First-principles data

DFT (r2SCAN) gives Ca2RhPt3Sn4 (P-4m2) a Bader partial charge averaged over Ca sites of 1.47 e, a Bader partial charge averaged over Rh sites of -0.66 e, a Bader partial charge averaged over Pt sites of -1.39 e and a Bader partial charge averaged over Sn sites of 0.48 e.

r2SCAN+U+rVV10 gives NH4Ni(HCO2)Cl2 (C2/c) a Bader partial charge averaged over N sites of -1.18 e, a Bader partial charge averaged over H sites of 0.42 e, a Bader partial charge averaged over Ni sites of 1.26 e, a Bader partial charge averaged over C sites of 1.69 e, a Bader partial charge averaged over O sites of -1.27 e and a Bader partial charge averaged over Cl sites of -0.67 e.